[HSE] MgHgZn2S4 (space group I-42m), P substituting for S, 1 in 16: ΔE_sub = 2.77 eV
[rVV10] ordered YOBr₀.₅I₀.₅ (space group P4mm): stiffness matrix element C33 = 32.21 GPa, stiffness matrix element C44 = 13.27 GPa, polycrystalline Poisson's ratio ν (Hill average) = 0.237